Calculated properties

r2SCAN+U, with HSE06's ε∞ predicts that CuMnO2 in C2/m has a static dielectric constant κ of 9.4.